Simulation summary

r2SCAN meta-GGA predicts that hexagonal Lu5Ir3 in P63/mcm has a stiffness matrix element C11 of 169 GPa, a stiffness matrix element C12 of 97.3 GPa, a stiffness matrix element C13 of 67.9 GPa, a stiffness matrix element C33 of 145 GPa and a stiffness matrix element C44 of 33.9 GPa.